Calculated properties

LAK ΔSCF on r2SCAN geometries run on amorphous HfO2 between Ru(0001) electrodes, Ru atom (bonded to 9 Ru at 2.59 to 2.73 Å and 2 Hf at 3.15 to 3.27 Å; 2.2 Å from the defect's centre; in the electrode's outer plane) at an O vacancy (2.2 Å into the amorphous HfO2 from the electrode's outer plane) in a stack (remark: atoms' shifts narrowly missed their lab check; one small model of the interface; the stack has a lower, rebuilt form; includes a wider rearrangement of the stack) finished: Ru 3d core-level shift relative to the same atom in the defect-free structure = -0.33 eV
LAK ΔSCF on r2SCAN geometries run on amorphous SiO2 layer between (0001)-oriented ruthenium electrodes with an additional 1.1 oxygen atoms per square nanometre, Ru atom (bonded to 1 F at 2.42 Å and 9 Ru at 2.57 to 2.77 Å; bonded to the added F; in the electrode's outer plane) at F on O's site (2.4 Å into the amorphous SiO2 from the electrode's outer plane) in a stack (remark: atoms' shifts narrowly missed their lab check; one small model of the interface) finished: Ru 3d core-level shift relative to the same atom in the defect-free structure = -0.32 eV
r2SCAN ΔSCF run on baddeleyite-type HfO2, ruthenium in an interstitial position (Ru_i), charge 0, atom: Ru with 4 O at 2.08 to 2.11 Å and 3 Hf at 2.46 to 2.84 Å, part of the defect (remark: such values missed their lab check, which had only other elements) finished: Ru 3d core-level binding energy shift relative to substitutional Ru on the Hf site in charge state -2 = -0.87 eV, initial-state Ru 3d binding-energy shift with respect to the Ru_Hf defect with charge -2 = -0.25 eV, Ru 3d XPS shift due to final-state effects (referenced to ruthenium substituting for hafnium in the -2 charge state) = -0.62 eV
PBEsol ΔSCF on r2SCAN geometries run on 4H-SiC, ruthenium in an interstitial position (Ru_i), 4H polytype, charge +2, atom: Ru with 6 Si at 2.16 to 2.65 Å and 6 C at 2.19 to 2.22 Å, part of the defect (remark: such values missed their lab check, which had only other elements) finished: Ru 3d core-level binding energy shift relative to substitutional Ru on the Si site in charge state 0 = 1.51 eV